Computed values

crystal & space group & case & method & remark & computed band gap [eV] & experimental value \\
\hline
AlPt2Co3(1 1 0) surface & P4/mmm & 7.6 Å thick & DFT (r2SCAN) & - & 0.0 & - \\
CoTa2Si2 & C2/m & - & hybrid DFT (HSE06) & - & 0.0 & - \\
Pd2P & Fm-3m & - & DFT (PBEsol) & - & 0.0 & - \\
Ni5ZrB2(1 0 0) surface & Immm & 8.4 Å thick & HISS & - & 0.0 & - \\
BaAl2Te4 & P4/nbm & (100) surface, 16.9 Å film & hybrid DFT (HSE06) & - & 2.6 & - \\
Ru4RhAl5 & - & (110) film, about 9 Å thick ({310} on the underlying cubic axes) & hybrid DFT (HSE06) & - & 0.0 & - \\
Sn2TiS2Se4 & C2/m & - & HSE06+D3 & - & 0.6 & - \\
neptunium diarsenide(1 0 0) surface & P4/nmm & 3.9 Å thick & hybrid DFT (HSE06) & - & 0.0 & - \\
InRh2Ta2 & I4/mmm & - & TM & - & 0.0 & - \\
Si7C(1 0 0) surface & I-42m & 7.8 Å thick & hybrid DFT (HSE06) & - & 0.2 & - \\
Rh4Ir5 & Immm & - & HISS & - & 0.0 & - \\
TiV3 & Cmcm & (001) surface, 10.5 Å film & DFT (PBEsol) & - & 0.0 & - \\
Ag6Pt5 & - & slab cut parallel to the (100) plane, thickness ≈ 9 Å, indexed as {211} in the underlying cubic cell & HSE03 & - & 0.0 & - \\
SrMgLaIn & F-43m & (110) surface, 8.4 Å film & HSE03 & - & 0.0 & - \\
Al3Ti2 & I4/mmm & - & hybrid DFT (HSE06) & - & 0.0 & - \\
SnInAu(1 1 0) surface & F-43m & 11.7 Å thick & SCAN+rVV10 & - & 0.0 & - \\
CaMgBi & I4/mmm & (100) surface, 4.5 Å film & hybrid DFT (HSE06) & - & 0.5 & - \\
ZrLa2CaO6(10-10) surface & R-3 & 5.2 Å thick & hybrid DFT (HSE06) & - & 4.0 & - \\
SnTi5 & - & slab cut parallel to the (100) plane, thickness ≈ 8 Å, Zr substituted for the outermost Ti & hybrid DFT (HSE06) & - & 0.0 & - \\
α-quartz silicon(IV) oxide & - & - & hybrid DFT (HSE06) & - & 7.7 & band gap 9.0 eV (quartz, approximate) \\
SnMnS4 & P2/m & two-dimensional (2D) nanosheet, 3 layers thick & hybrid DFT (HSE06) & doubtful & 0.4 & - \\
Li3LaAs2 & P-3m1 & (10-10) surface, 18.7 Å film & HSE12s & - & 0.7 & - \\
SnYSbO6 & P-31m & - & B1WC & - & 3.4 & - \\
Cu2BaTe2(0 1 0) surface & Pnma & 4.4 Å thick & hybrid DFT (HSE06) & - & 2.1 & - \\